Calculated properties

Compound	Symmetry	Case	Method	Remark	Result
Cd-doped 3C-SiC (F-43m) with 3.12% of the C sites substituted (1.5×10²¹ cm⁻³)	-	periodic dopants in charge state q = 0, undoped lattice parameters from r2SCAN, w/o SOC	HSE06 on r2SCAN geometries	not checked against measurements; one dopant per cell can't show mixed charge states	number of free carriers per dopant in the host's bands 0.00
amorphous In$_2$O$_3$	-	In atom (neighbours O at 2.08, 2.09, 2.17, 2.20, 2.25 and 2.42 Å; nearest metal In at 3.07 Å; 2.6 Å from the defect) at interstitial H (charge +1; as a hydroxyl; nearest metals In at 2.5 Å, In at 2.6 Å, In at 2.7 Å, In at 2.8 Å and In at 2.9 Å)	DFT (r2SCAN)	such values missed their lab check, which had only other elements; a learned potential made the glass	quadrupole coupling C_Q of ¹¹⁵In 268 MHz; field-gradient asymmetry η 0.82
As dangling bond (backed by two Ga and one Al) with O in place of the As near the interface of Al2O3 on As-terminated GaAs(001)	-	1.0 Å deep in GaAs, measured from interface 2, its As-terminated (001) bottom face adjoining Al$_2$O$_3$	hybrid DFT (HSE06)	one site in one model	net spin moment (charge state 0) 0.00 μB; length of the O atom's shortest bond, to Ga (charge state 0) 1.811 Å; intrinsic atomic orbital (IAO) charge of the O atom (charge state 0) -0.81 e
the gas-phase protolysis Co(CH2CHCH2)(CO)3 + H2O2 → Co(OOH)(CO)3 + CH3CHCH2	-	-	PBE0-D3(BJ)//ωB97X-D3(BJ)	the same calculation in ωB97M-V missed its lab check on activation energies	activation enthalpy at 298 K (from separated reactants, singlet path) 79.6 kJ/mol
transition state of the gas-phase oxygen transfer Rh(Me-amd)(CO)2 + N2O → RhO(Me-amd)(CO)2 + N2	-	singlet path; Me-amd: N,N'-dimethylacetamidinate	ωB97X-D3(BJ)	-	N-O distance (breaking bond) 1.63 Å; N-O Mayer bond order (breaking bond) 0.56; Rh-O distance (forming bond) 2.21 Å; Rh-O Mayer bond order (forming bond) 0.51
first activated complex in the wet etching of the Ti-N bond of Ti(OH)$_3$-NH$_2$, a cluster for the oxidised surface of a Ti nitride, by HF in water	-	3 further explicit waters, etchant at 1 mol/L, a path on which the metal first binds the new group; at this point: Ti-F forms	B3LYP-D4/C-PCM	-	magnitude of the imaginary frequency 97 cm-1; angle between the forming bond and the bond to the leaving group 75 degrees
Cl-covered Rh(100) at a coverage of 20.9 Cl atoms/nm², starting from the clean surface	-	1.15 nm² surface cell	r2SCAN+rVV10	a rebuilt layer, which a real surface needn't reach; its electronic state is in doubt; r2SCAN+rVV10's magnetism here may be an artefact	mean Bader charge (added Cl bonded to 3 Rh, with at least one of those over 0.6 Å above it) -0.39 e; mean Cl-Rh bond length (added Cl bonded to 3 Rh, with at least one of those over 0.6 Å above it) 2.440 Å
hydroxylated monoclinic HfO$_2$($\bar{1}$11) slab carrying 2.3 bridging and 2.3 terminal OH groups per square nanometer	-	band of the Hf-O stretch of OH bonded to Ga and Hf (mixed with the Ga-O stretch of OH bonded to Ga and Hf; one mode per cell) at the reacting site after the step O-H* + GaEt3 → O-GaEt2* + C2H6, cell area 1.3 nm²	rev-vdW-DF2	not checked against measurements; the product may have lower forms; less sure, as it couples to atoms that were held	infrared intensity (per cell, field normal to the surface) 5.3 km/mol
subsurface O_i beneath Ni/Si-terminated NiSi(010)	-	lattice axes b < a < c, O coverage 10.4 nm⁻² (6 atoms per cell), most weakly bound adatom in its most stable site up to 2.15 Å deep, other adatoms remaining on the surface	rev-vdW-DF2	a whole plane shifted sideways, so it may depend on the slab's size; metastable, as a structure with another adatom moved lies lower	largest displacement of a host atom (in the cell, from all its O atoms together) 1.02 Å; strain energy of the host lattice (in the cell, from all its O atoms together) 2.70 eV
hexagonal La$_2$O$_3$	-	F$_{\mathrm{O}}$-V$_{\mathrm{O}}$ complex, charge -1, spin 1, on the O site with 6 La at a mean 2.73 Å and the O site with 4 La at a mean 2.39 Å, about Cs symmetry, nucleus: La with 7 O at 2.36 to 2.78 Å, 5.37 Å from the atom with the most spin, mean of 2 alike	DD-PBE0 on HSE06 geometries	hardly checked against measurements for such a metal; the orbital term is left out, and may be large; the isotropic part lacks core polarization	isotropic ¹³⁹La hyperfine coupling a -7.42 MHz; axial ¹³⁹La hyperfine coupling b (A∥ = a + 2b) 0.67 MHz
atomic N adsorbed on GaN(0001), with three Cl for every four top Ga atoms	-	coverage of 0.95 × 10¹⁴ cm⁻²	RPBE-D3//r2SCAN+rVV10	not checked against measurements; the slab has an unscreened polarization field; at best metastable, as a reacted form is lower in r2SCAN+rVV10; a bond of the surface opens	adsorption energy (negative if bound) -1.70 eV; adsorption energy (against half a free N2 molecule) 3.36 eV
HfO$_4$Zr	#2	Mn$_{\mathrm{i}}$ center, alloy with ordered site occupancies	r2SCAN with HSE06 band edges	a lower state may be missing; less sure for a partly filled d or f shell; the host's gap may be too narrow	transition level above valence band (+3/+2) 2.22 eV; transition level below conduction band (+3/+2) 3.16 eV; transition level above valence band (+2/+1) 3.92 eV; transition level below conduction band (+2/+1) 1.46 eV
reaction Ru(cymene)(tmm)* → Ru(tmm)* + cymene* on Ru(0001) precovered with 7.5 O per nm²	-	1.59 nm² cell, cymene: p-cymene, tmm: trimethylenemethane	rev-vdW-DF2	this method missed its lab check on clean surfaces' barriers; the path may rise further; only an estimate, as no saddle converged	activation barrier from the adsorbed reactant 1.70 eV
ZB InP	-	Ru$_{\mathrm{In}}$ center, charge +1, atom: In with 4 P at 2.55 to 2.63 Å, 4.1 Å from the defect	r2SCAN ΔSCF	such values missed their lab check, which had only other elements; one k-point can split like atoms by about 0.3 eV	core-level In 3d binding-energy shift (relative to the perfect crystal) 0.17 eV; initial-state part of the In 3d shift (relative to the perfect crystal) 0.24 eV; final-state (screening) part of the In 3d shift (relative to the perfect crystal) -0.07 eV
O-substituted 3C-SiC (F-43m, 1.56% of the Si sublattice, dopant concentration 7.6×10²⁰ cm⁻³)	-	neutral dopants in a periodic supercell, undoped r2SCAN lattice parameters, C$_{2v}$ site symmetry, without SOC	DFT (r2SCAN)	not checked against measurements	band velocity relative to the undoped band's (corrected for the array's band folding, conduction band, at the level that one electron per dopant would reach) 0.94; spectral weight kept by the unfolded band (conduction band, at the level that one electron per dopant would reach) 94 %; share of the band on O (conduction band, at the level that one electron per dopant would reach) 1.0 %; share of the band on the replaced atom before doping (conduction band, at the level that one electron per dopant would reach) 1.1 %
amorphous 1:4:1 indium-gallium-zinc oxide	-	O atom (bonded to 1 In, 2 Ga and 1 Zn; 3.36 Å from the defect) at interstitial H (charge -1; as H on metal; nearest metals Ga at 1.8 Å, In at 1.9 Å, Ga at 2.8 Å, Ga at 3.0 Å and Zn at 3.2 Å)	DFT (r2SCAN)	such values missed their lab check; a learned potential made the glass; usually not the lowest form at this charge	quadrupole coupling C_Q of ¹⁷O -3.47 MHz; field-gradient asymmetry η 0.85
VN	P-6m2	Be migration by the vacancy mechanism, on V's site, paired with a vacancy of V	optB86b-vdW on r2SCAN geometries	not checked against measurements; a structure wasn't relaxed in its final electronic state	solute-vacancy binding energy (positive if they attract) 1.17 eV
OH-terminated SiO$_2$(101) (α-cristobalite, single silanols, 4.9 OH nm⁻²)	-	etch step (*O)3SiBr + HF(g) + H2O(g) → (*O)2SiBrF + *OH + H2O(g) (HF breaking the Si-O back bond, with H2O as the proton's relay), 1.63 nm² surface cell	rev-vdW-DF2//r2SCAN+rVV10	r2SCAN+rVV10 missed its lab check on barriers	transition-state energy (relative to the separated reactants) 0.20 eV
single O atom inserted into amorphous Ta$_{39}$Al$_{14}$N$_{47}$	-	averaged over cells, excluding ZPE	DFT (r2SCAN)	not checked against measurements; a most stable site has a host atom moved to another place, and a lower one may have been missed; the glass itself settled at a site, which makes this unsure; a learned potential made the glass	solution energy at the most stable site (per atom, from triplet O2 gas) -4.72 eV
Si(100)-p(2×2), bare, with buckled dimers	-	reaction AlMe2* → AlMe* + Me* (further dissociation; following AlMe3 → AlMe2* + Me*; the grafted Al is bonded to two Si of the surface), 1.18 nm² supercell	transition-state theory on rev-vdW-DF2//r2SCAN+rVV10	not checked against measurements	log10 of the rate constant of crossing the barrier in s⁻¹ (100 °C) 5.9; log10 of the rate constant of crossing the barrier in s⁻¹ (200 °C) 7.4; log10 of the rate constant of crossing the barrier in s⁻¹ (300 °C) 8.4; log10 of the rate constant of crossing the barrier in s⁻¹ (400 °C) 9.0
RuAl(110)/Pca2_1-Hf$_{0.5}$Zr$_{0.5}$O$_2$(001)/RuAl(110) heterostructure under short-circuit boundary conditions	-	8 cation planes thick, ordered alloy, CsCl-type RuAl strained to fit the film, abrupt single-domain model, polarization counted from cubic fluorite, with 1/2 O added and 1/2 H added for each outermost cation at its top interface, polarized toward the top interface	RPBE on r2SCAN+rVV10 geometries	the same calculation in HSE06 missed its lab check	electron barrier (interface that the polarization points away from) 1.44 eV; electron barrier (interface that the polarization points toward) 1.69 eV; hole barrier (interface that the polarization points away from) 2.71 eV; hole barrier (interface that the polarization points toward) 2.46 eV
o-Hf$_{0.5}$Zr$_{0.5}$O$_2$ (Pca2₁, polar) with 1.56% of O sites vacant and uncompensated	-	(001) film, +2% biaxial strain, Hf$_{16}$Zr$_{16}$O$_{63}$ SQS cell, homogeneous polarization switching with polar and spacer layers interchanged	DFT (LDA)	not checked against measurements	switching barrier 34.0 meV per formula unit; energy of the reversed state relative to the start, with the dopants left in place 9.1 meV per formula unit; spontaneous polarization (half the charge switched along c) 51.4 μC/cm²
third transition state in the aqueous cleavage of the Si-N bond of Si(OSi(OH)3)(OH)2-NHSiH3 (a cluster model of nitride with silica on it) by HO2⁻ (keeping its O-O bond)	-	3 further explicit waters, etchant at 1 mol/L, associative path; at this point: Si-N breaks	B3LYP-D4/C-PCM	-	Si-N distance (bond to the leaving group) 2.667 Å; magnitude of the imaginary frequency 106 cm-1
surface step MoCl$_4$* + Si* → MoCl$_3$* + SiCl* on an Mo(321) slab carrying 5.4 preadsorbed Si atoms per nm²	-	surface cell area 1.11 nm²	r2SCAN+rVV10//rev-vdW-DF2	the same calculation in rev-vdW-DF2 missed its lab check on clean surfaces' barriers; it may split as it lands	activation barrier from the separately adsorbed reactants 0.33 eV